DFT results

Within PBEsol, Ge2Bi2Se5 (space group Cm) (remark: doubtful: the gap is so narrow that the bands may be inverted) is found to have a me* of 0.16 mₑ.
Ca1 Mg1 Mo2 O12 Te2 (space group P-4) was studied in SOGGA11, where its me* equals 1.54 mₑ.
Cl2 I1 Li2 Tl1 (space group I-42m) was studied in PBEsol, where its me* equals 0.46 mₑ.
Within MS-PBEl, Fr2 Mg1 Se2 (space group Ibam) is found to have a me* of 0.25 mₑ.
Cd3Hg2S5 (space group Imm2) was studied in HLE17, where its me* equals 0.16 mₑ.
A sheet of La2PbI2 (space group P-3m1) (1 layer) was studied in optB86b-vdW (remark: doubtful: the gap is so narrow that the bands may be inverted), where its me* equals 0.22 mₑ.
Ba4 Br1 H1 N2 (space group R-3m) was studied in PBEsol, where its me* equals 0.72 mₑ.
Within HISS, a 2D form of Br1 Co1 Se1 (space group C2/m) (1 layer) is found to have a me* of 0.53 mₑ.
Ga2 S2 Se3 (space group Cm) was studied in HLE17 (remark: doubtful), where its me* equals 0.47 mₑ.
Within r2SCAN, Ca2 O12 Pd2 Se1 Te1 (space group C2) is found to have a me* of 2.79 mₑ.
Within HISS, Al1 Ga3 La4 O12 (space group P-1) is found to have a me* of 0.80 mₑ.
Within SG4, Cs2MgFeH6 (space group P-3m1) is found to have a me* of 1.03 mₑ.
Cl1 I1 Pd1 Se1 (space group P-1) was studied in rev-vdW-DF2, where its me* equals 0.44 mₑ.
La1 N2 O1 Ta1 (space group Fmmm) was studied in HSE06 (remark: doubtful), where its me* equals 0.37 mₑ.
Within PBEsol, Be2Zn5Hg3Te10 (space group Pm) is found to have a me* of 0.06 mₑ.
Within PBEsol, Li4ZrTiO6 (space group C2) is found to have a me* of 0.99 mₑ.